Computed values

GaAlNAs [P3m1] (at 3 GPa) was studied in r2SCAN+D3(BJ)-ATM (remark: doubtful), where its resistivity times mean free path, ρλ (along c) equals 98.53 10⁻¹⁶ Ω m².
Within r²SCAN, Nb$_{3}$C$_{2}$ [R3m] is found to have a resistivity times mean free path, ρλ (along c) of 16.11 10⁻¹⁶ Ω m².
TiC [P6/mmm] (on the lattice of TiO) was studied in r²SCAN, where its resistivity times mean free path, ρλ (along c) equals 5.026 10⁻¹⁶ Ω m².
Within GGA-PBEsol, La$_{2}$Pd$_{2}$SnAs [P$\bar{6}$m2] (on the lattice of La2Pd2GeAs) is found to have a resistivity times mean free path, ρλ (along c) of 28.85 10⁻¹⁶ Ω m².
Within r²SCAN, BaPd$_{2}$Cu$_{3}$ [P6/mmm] (on the lattice of BaNi2Cu3) is found to have a resistivity times mean free path, ρλ (along c) of 16.62 10⁻¹⁶ Ω m².
Within r²SCAN, TiNi$_{3}$Zn$_{2}$ [P4/mmm] is found to have a resistivity times mean free path, ρλ (along c) of 12.72 10⁻¹⁶ Ω m².
Within GGA-PBEsol, VNb2 [P-3m1] is found to have a resistivity times mean free path, ρλ (along c) of 4.690 10⁻¹⁶ Ω m².
Within GGA-PBEsol, Ti$_{2}$Ge [P4/nmm] is found to have a resistivity times mean free path, ρλ (along c) of 27.03 10⁻¹⁶ Ω m².
Within r²SCAN, BaZnSi$_{3}$ [I$\bar{4}$m2] (on the lattice of BaZnAl3) is found to have a resistivity times mean free path, ρλ (along c) of 27.15 10⁻¹⁶ Ω m².
Hf4AgGa [I422] was studied in r²SCAN, where its resistivity times mean free path, ρλ (along c) equals 13.38 10⁻¹⁶ Ω m².
Within r²SCAN, SrPdSi$_{3}$ [I4mm] is found to have a resistivity times mean free path, ρλ (along c) of 22.08 10⁻¹⁶ Ω m².
Rh2IrAl3 [P4/mmm] was studied in r²SCAN, where its resistivity times mean free path, ρλ (along c) equals 24.02 10⁻¹⁶ Ω m².
AuB$_{3}$ [P$\bar{6}$m2] (on the lattice of IrB3) was studied in r²SCAN, where its resistivity times mean free path, ρλ (along c) equals 24.68 10⁻¹⁶ Ω m².
Mo$_{2}$Ru$_{3}$ [I4/mmm] was studied in r²SCAN, where its resistivity times mean free path, ρλ (along c) equals 11.14 10⁻¹⁶ Ω m².
Within r²SCAN, SrPt$_{2}$In$_{2}$ [I4/mmm] is found to have a resistivity times mean free path, ρλ (along c) of 15.08 10⁻¹⁶ Ω m².
CaCu$_{2}$As$_{2}$ [I4/mmm] was studied in r²SCAN, where its resistivity times mean free path, ρλ (along c) equals 19.09 10⁻¹⁶ Ω m².